{"formula": "GaZnTi", "sg": "P6̄m2, No. 187", "xc": "DFT-HSE06", "K0 [GPa]": 121}
{"formula": "Na3Ag3Sb2", "sg": "R-3m", "xc": "vdW-DF2", "K0 [GPa]": 23}
{"formula": "ScGdO₂", "sg": "R3̄m, No. 166", "xc": "DFT-r2SCAN", "K0 [GPa]": 119}
{"formula": "Ga₂Ti₆C", "sg": "P4/mmm, No. 123", "xc": "DFT-PBEsol", "K0 [GPa]": 142}